1. bixbyite In$_2$O$_3$, Al$_\text{In}$ center, charge +1, spin 1/2, on the In site with 6 O at a mean 2.19 Å, about C2 symmetry, nucleus: In with 6 O at 2.12 to 2.34 Å, 2.34 Å from the atom with the most spin, mean of 2 alike: r2SCAN on HSE06 geometries (remark: the isotropic part lacks core polarization) ¹¹⁵In isotropic hyperfine constant -36.6 MHz, b(¹¹⁵In) (A∥ = a + 2b) -1.62 MHz